[r2SCAN] Ba2YRhO6 [Fm-3m]: density of states at the Fermi level = 0.34 per eV per atom